crystal & symmetry & method & result \\
\hline
CaCuAgSi₂ & I4̄m2 & DFT (r2SCAN) & average Ca Bader charge 1.40 e; average Cu Bader charge -0.15 e; average Ag Bader charge -0.49 e; average Si Bader charge -0.38 e \\
FePd₅Cu₄ & P4/mmm & DFT (r2SCAN) & average Fe Bader charge 0.78 e; average Pd Bader charge -0.34 e; average Cu Bader charge 0.23 e \\
CaRhSb₂ & P4/nmm & DFT (r2SCAN) & average Ca Bader charge 1.41 e; average Rh Bader charge -0.65 e; average Sb Bader charge -0.38 e \\
Li2ZnCl4 & Fd-3m & DFT (r2SCAN) & average Li Bader charge 0.91 e; average Zn Bader charge 1.20 e; average Cl Bader charge -0.76 e \\
MgCoF6 & R-3 & r²SCAN+U & average Mg Bader charge 1.81 e; average Co Bader charge 2.05 e; average F Bader charge -0.64 e \\
LaRh₂PdB & P4/mmm & DFT (r2SCAN) & average La Bader charge 1.53 e; average Rh Bader charge -0.51 e; average Pd Bader charge -0.41 e; average B Bader charge -0.10 e \\
Y₄In₅ & P6₃/mcm & DFT (r2SCAN) & average Y Bader charge 1.41 e; average In Bader charge -1.13 e \\
Cs₄OCl₂ & C2/m & r²SCAN+rVV10 & average Cs Bader charge 0.79 e; average O Bader charge -1.47 e; average Cl Bader charge -0.85 e \\
Ac₃NCl₆ & P1̄ & r²SCAN+rVV10 & average Ac Bader charge 2.19 e; average N Bader charge -1.86 e; average Cl Bader charge -0.78 e \\
V3S4 & P63/m & DFT (r2SCAN) & average V Bader charge 1.44 e; average S Bader charge -1.08 e \\
Sc2Ga3Si2 & C2/m & DFT (r2SCAN) & average Sc Bader charge 1.46 e; average Ga Bader charge -0.30 e; average Si Bader charge -1.02 e \\
Mn₃Ga₄ & C2/m & DFT (r2SCAN) & average Mn Bader charge 0.33 e; average Ga Bader charge -0.25 e \\
Ta₂Nb₃O₁₂ & Pbcn & DFT (r2SCAN) & average Ta Bader charge 3.03 e; average Nb Bader charge 2.73 e; average O Bader charge -1.19 e \\
NiIr3 & I4/mmm & DFT (r2SCAN) & average Ni Bader charge 0.38 e; average Ir Bader charge -0.13 e \\
Ta₆Mo₅Pt & Immm & DFT (r2SCAN) & average Ta Bader charge 0.75 e; average Mo Bader charge -0.53 e; average Pt Bader charge -1.84 e \\
TlZnBe₃F₉ & P6̄c2 & DFT (r2SCAN) & average Tl Bader charge 0.93 e; average Zn Bader charge 1.56 e; average Be Bader charge 1.79 e; average F Bader charge -0.87 e \\
C₂₅H₃₀Cl₂FeN₆O₈ & P1 & r²SCAN+rVV10 & average N Bader charge -1.28 e; average H Bader charge 0.08 e; average Fe Bader charge 1.32 e; average C Bader charge 0.23 e; average O Bader charge -1.06 e; average Cl Bader charge 3.29 e \\
Ti₃Ta₃Pt₂ & R32 & DFT (r2SCAN) & average Ti Bader charge 1.19 e; average Ta Bader charge 0.43 e; average Pt Bader charge -2.44 e \\
La2AuAlTe5 & Cmc21 & r²SCAN+rVV10 & average La Bader charge 1.73 e; average Au Bader charge -0.47 e; average Al Bader charge 1.94 e; average Te Bader charge -0.99 e \\
Rb₂KAg₃As₂ & R3̄m & r²SCAN+rVV10 & average Rb Bader charge 0.73 e; average K Bader charge 0.81 e; average Ag Bader charge -0.13 e; average As Bader charge -0.93 e \\
Zr₂Ni₂IrPtAl₂ & P4̄m2 & DFT (r2SCAN) & average Zr Bader charge 1.69 e; average Ni Bader charge -0.68 e; average Ir Bader charge -2.74 e; average Pt Bader charge -2.46 e; average Al Bader charge 1.59 e \\
BaHgNiF6 & P-31c & r²SCAN+U & average Ba Bader charge 1.76 e; average Hg Bader charge 1.31 e; average Ni Bader charge 1.49 e; average F Bader charge -0.76 e \\
Zn₃P₂S₈ & P3̄m1 & DFT (r2SCAN) & average Zn Bader charge 1.05 e; average P Bader charge 1.52 e; average S Bader charge -0.77 e \\
Ti3NbSn2 & P-3m1 & DFT (r2SCAN) & average Ti Bader charge 0.97 e; average Nb Bader charge -0.16 e; average Sn Bader charge -1.37 e \\
Cs₆AuCl₅ & C2/m & r²SCAN+rVV10 & average Cs Bader charge 0.84 e; average Au Bader charge -0.78 e; average Cl Bader charge -0.85 e \\
K2Pb3I8 & C2/m & r²SCAN+rVV10 & average K Bader charge 0.84 e; average Pb Bader charge 1.02 e; average I Bader charge -0.59 e \\
Tb2InGe2 & P4/mbm & DFT (r2SCAN) & average Tb Bader charge 1.45 e; average In Bader charge -0.35 e; average Ge Bader charge -1.28 e \\
CuF2 & Pbca & r²SCAN+U & average Cu Bader charge 1.45 e; average F Bader charge -0.72 e \\
GdY15O24 & C2 & DFT (r2SCAN) & average Gd Bader charge 2.12 e; average Y Bader charge 2.21 e; average O Bader charge -1.47 e \\
K4Pu3TiSe8 & R-3m & r²SCAN+rVV10 & average K Bader charge 0.79 e; average Pu Bader charge 1.72 e; average Ti Bader charge 1.65 e; average Se Bader charge -1.25 e \\
Ni₂IrAu & P4/mmm & DFT (r2SCAN) & average Ni Bader charge 0.32 e; average Ir Bader charge -0.32 e; average Au Bader charge -0.32 e \\
CaZn12 & I4/mmm & DFT (r2SCAN) & average Ca Bader charge 1.34 e; average Zn Bader charge -0.11 e \\